With TASK, we obtain for V_As near the Al<sub>2</sub>O<sub>3</sub>/GaAs(001) interface (Ga-terminated GaAs) (7.6 Å from interface 1 toward the GaAs bulk, top cation-terminated (001) GaAs/Al<sub>2</sub>O<sub>3</sub> boundary, bonds to 4 Ga) (remark: one site in one model; a metastable level in HSE06; the defect moves or rebonds away from this site; not converged with the cell's size; the same calculation in HSE06 missed its lab check) a trap energy E<sub>T</sub> − E<sub>V</sub> for the -1/-2 transition, with respect to the GaAs valence band of 1.26 eV and a trap energy E<sub>T</sub> − E<sub>V</sub> for the -2/-3 transition, with respect to the GaAs valence band of 0.65 eV.